Calculated properties

BaAuF6 (space group No. 2), at 300 K by DFT (r2SCAN) => 50% quantile of the κL-weighted phonon frequency distribution 50 cm^-1, 90% quantile of the κL-weighted phonon frequency distribution 169 cm^-1
BaMg2(AsO4)2 (space group No. 148) by DFT (r2SCAN) => ν of the strongest IR band 773 cm^-1, integrated IR intensity (strongest peak) 2120 km/mol, ΣI_IR 6749 km/mol, highest longitudinal-optic (LO) polar mode frequency 914 cm^-1
HgBeS2 (space group No. 8) by DFT (r2SCAN) => refractive index n for polarisation along θ = 84° from z, φ = 0° from x 2.526, nb 2.546, refractive index n for polarisation along θ = 6° from z, φ = 180° from x 2.701
Mg2FeIrO6 (space group No. 146) by r2SCAN+U => average phonon frequency ⟨ω⟩ 376 cm^-1, θD (from mean phonon frequency) 721 K, largest gap in the phonon spectrum 34 cm^-1, zero-point vibrational energy 69.9 meV atom⁻¹, specific heat at constant volume at 298 K 0.478 J/(g K)